We ran revTPSS on a Hg-for-Ag substitution (HgAg) in cubic Rb2AgFeF6 (Fm-3m, cubic) (1/4 substitution) (remark: not the ground state; doubtful) and found that its total magnetization of the cell is 19 μB. When a Ni-for-Cu substitution (NiCu) in trigonal CsCu3O2 (P-3m1, trigonal) (1/18 substitution) is calculated with PBEsol, the total magnetization of the cell is 1 μB and the maximum site-projected spin moment is 0.596 μB. When a neutral Fe-on-Al antisite (FeAl) in rhombohedral FeAlF6 (R-3, rhombohedral) (supercell size: 32 atoms) is calculated with mBEEF, the total magnetization of the cell is 25 μB and the maximum site-projected spin moment is 4.347 μB. When a neutral Hf vacancy in Ba2HfTe4 (P21/m) (28-atom cell) is calculated with TASK, the total magnetization of the cell is 2 μB and the maximum site-projected spin moment is 0.359 μB. We ran r2SCAN on a neutral Cd vacancy (site 4 of 4) in MgCd4Zn3S8 (Pm) (32-atom cell) (remark: doubtful: the moment doesn't fit the electron count, so bands are partly filled on this k-mesh) and found that its total magnetization of the cell is 1.874 μB and its maximum site-projected spin moment is 0.327 μB. We ran optPBE-vdW on the neutral Cu vacancy (VCu) in orthorhombic Ba2CuF6 (Cmce, orthorhombic) (supercell size: 36 atoms) and found that its total magnetization of the cell is 2.999 μB and its maximum site-projected spin moment is 0.911 μB. We ran LDA on V substituting for Zn in ilmenite-type ZnTiO3 (R-3) (7.14% V) and found that its total magnetization of the cell is 3 μB and its maximum site-projected spin moment is 2.582 μB. When a neutral Cd-on-P antisite (CdP) in trigonal CsRbCd2P2 (P-3m1, trigonal) (supercell size: 24 atoms) is calculated with r²SCAN+D4 (remark: doubtful: the moment doesn't fit the electron count, so bands are partly filled on this k-mesh), the total magnetization of the cell is 1.111 μB and the maximum site-projected spin moment is 0.097 μB. We ran LDA on neutral interstitial Cu (Cu_i) in monoclinic LaAuO3 (P21/m, monoclinic) (supercell size: 30 atoms) and found that its total magnetization of the cell is 0.996 μB and its maximum site-projected spin moment is 0.377 μB. We ran r2SCAN on As substituting for Se in CsHg2InSe4 (I222) (1 in 16) and found that its total magnetization of the cell is 1 μB and its maximum site-projected spin moment is 0.477 μB. When a Hg-for-Al substitution (HgAl) in rhombohedral In2CrAlO6 (R3, rhombohedral) (1/4 substitution) is calculated with r²SCAN+rVV10, the total magnetization of the cell is 11 μB and the maximum site-projected spin moment is 2.573 μB. When Cr substituting for V in VRu2Si (P4/mmm) (1 in 8) is calculated with r2SCAN (remark: doubtful: two programs disagree under PBEsol), the total magnetization of the cell is 8.387 μB. We ran r2SCAN on a Co-for-Mg substitution (CoMg) in bridgmanite (MgSiO3) (1/8 substitution) and found that its total magnetization of the cell is 3 μB and its maximum site-projected spin moment is 2.578 μB. We ran PBEsol on a Sc-for-Pt substitution (ScPt) in isoferroplatinum (FePt3) (1/24 substitution) (remark: not the ground state; doubtful) and found that its total magnetization of the cell is 32.31 μB. We ran r2SCAN on an Au-for-Co substitution (AuCo) in hexagonal LaCo (P63/mmc, hexagonal) (1/16 substitution) (remark: doubtful) and found that its total magnetization of the cell is 8.296 μB. We ran r2SCAN on neutral interstitial H (H_i) in hexagonal La3MnGaS7 (P63, hexagonal) (supercell size: 24 atoms) (remark: not the ground state) and found that its total magnetization of the cell is 9 μB and its maximum site-projected spin moment is 4.230 μB. We ran PBEsol on an As-for-Se substitution (AsSe) (site 4 of 6) in monoclinic Cd5HgSe6 (Cm, monoclinic) (1/18 substitution) (remark: doubtful) and found that its total magnetization of the cell is 0.427 μB and its maximum site-projected spin moment is 0.093 μB. We ran r2SCAN on a Ce-for-La substitution (CeLa) (site 2 of 2) in rhombohedral SrLa2SnO6 (R3, rhombohedral) (1/8 substitution) and found that its total magnetization of the cell is 1 μB and its maximum site-projected spin moment is 0.940 μB. When a Zr-for-Ta substitution (ZrTa) in trigonal K3Ta2BiO9 (P-3m1, trigonal) (1/4 substitution) is calculated with PBEsol (remark: doubtful), the total magnetization of the cell is 0.231 μB and the maximum site-projected spin moment is 0.033 μB. We ran r²SCAN+D3(BJ)-ATM on a Sb-for-Si substitution (SbSi) in orthorhombic MgCu2SiS4 (Pmn21, orthorhombic) (1/4 substitution) and found that its total magnetization of the cell is 1 μB and its maximum site-projected spin moment is 0.177 μB. When a Pt-for-Co substitution (PtCo) in hexagonal Ru2IrCo (P-6m2, hexagonal) (25% Pt substitution) is calculated with LDA (remark: doubtful), the total magnetization of the cell is 1.938 μB. When Sb substituting for Cd (site 5 of 5) in Cd5Zn5S8Te2 (P1) (1 in 10) is calculated with r²SCAN+D3(BJ), the total magnetization of the cell is 1 μB and the maximum site-projected spin moment is 0.305 μB. We ran r2SCAN on the neutral Cr vacancy (VCr) in rhombohedral CuCrS2 (R3m, rhombohedral) (supercell size: 28 atoms) (remark: doubtful: the moment doesn't fit the electron count, so bands are partly filled on this k-mesh) and found that its total magnetization of the cell is 15.15 μB and its maximum site-projected spin moment is 2.913 μB. When a Cu-for-Ni substitution (CuNi) in CdI2-type NiO2 (1/9 substitution) is calculated with PBEsol, the total magnetization of the cell is 1 μB and the maximum site-projected spin moment is 0.515 μB. When the neutral In vacancy (VIn) (site 2 of 2) in rhombohedral In2Ga5PAs6 (R3m, rhombohedral) (supercell size: 42 atoms) is calculated with r²SCAN+D3(BJ)-ATM (remark: doubtful: the moment doesn't fit the electron count, so bands are partly filled on this k-mesh), the total magnetization of the cell is 0.775 μB and the maximum site-projected spin moment is 0.224 μB. We ran optB86b-vdW on monoclinic Ti3Sn12S15P2Se13 (Cm, monoclinic) (long dopant–dopant distance) (remark: doubtful: the moment doesn't fit the electron count, so bands are partly filled on this k-mesh) and found that its total magnetization of the cell is 0.614 μB and its maximum site-projected spin moment is 0.058 μB. We ran r²SCAN+rVV10 on a Mn-for-Ag substitution (MnAg) in rhombohedral Na2AgSbCl6 (R3, rhombohedral) (1/4 substitution) and found that its total magnetization of the cell is 4 μB and its maximum site-projected spin moment is 4.423 μB. When Sb substituting for Te (6-fold site) in BaZnTe2O7 (Ama2) (1 in 8) is calculated with r²SCAN+D3(BJ) (remark: doubtful: the moment doesn't fit the electron count, so bands are partly filled on this k-mesh), the total magnetization of the cell is 0.553 μB and the maximum site-projected spin moment is 0.128 μB. When a P-for-O substitution (PO) (site 2 of 8) in monoclinic Na3HS2O8 (P21/c, monoclinic) (1/32 substitution) is calculated with LDA, the total magnetization of the cell is 1 μB and the maximum site-projected spin moment is 0.086 μB. We ran HSE06 on an As-for-Se substitution (AsSe) (site 4 of 4) in a sheet of Ge6SnSe8 (1/16 substitution) and found that its total magnetization of the cell is 1 μB and its maximum site-projected spin moment is 0.160 μB. When an In-for-Sn substitution (InSn) in trigonal Hf2SnS3Se3 (P3m1, trigonal) (1/4 substitution) is calculated with rMS-RPBEl (remark: doubtful), the total magnetization of the cell is 0.387 μB and the maximum site-projected spin moment is 0.043 μB. We ran HLE16 on N substituting for O in BiSeO (I4/mmm) (1 in 10) (remark: doubtful) and found that its total magnetization of the cell is 1.001 μB.